compound	space group	method	remark	result
intermetallic LaIr2Al9	I41/amd	r²SCAN	-	ρ 6.35 g/cm3; energy relative to competing phases 20 meV atom⁻¹; cohesive energy (E_coh) 4.85 eV per atom; D(EF) 0.38 per eV per atom
Co3IrPd4	R-3m	r²SCAN	the magnetic order is undecided	largest site-resolved magnetic moment 2.19 μ_B; saturation magnetic polarisation Js 0.92 T; absolute value of the spin polarization at EF 62 %; energetic preference for ferromagnetism over the lowest-lying alternative ordering 3 meV per magnetic atom